Formula; Case; Functional; Remark; E_B(Si 2p3/2) (adsorbate-free surface E_vac = 0, calibrated to one experimental line) [eV]; Si 2p3/2 core-level shift with respect to the substrate line [eV]; Initial-state Si 2p3/2 chemical shift referenced to the substrate signal [eV]; Final-state component of the Si 2p3/2 CLS (referenced to the substrate line) [eV]
amorphous SiO₂ with 4.1 OH groups/nm²; Si atom (bonded to 2 F, and to O of the surface) of intact adsorbed SiF2, at a coverage of 0.69/nm²; r2SCAN ΔSCF on r2SCAN+rVV10 geometries; "its lab check passed, but had no case like this; one small patch, and a learned potential made the glass; the surface is metastable, as it has a lower form; at best metastable, as a reacted form is lower"; 107.96; -0.90; -1.48; 0.58
pristine p(2×2)-reconstructed Si(100) with buckled dimers; "surface Si atom (bonded to 3 Si, and to S of the adsorbate; 0.5 Å below the adsorbate-free surface's top heavy atom) beside intact adsorbed H2S, at a coverage of 0.85/nm²"; r2SCAN ΔSCF on r2SCAN+rVV10 geometries; "its lab check passed, but had no case like this; at best metastable, as a reacted form is lower"; 104.94; 0.69; 0.62; 0.07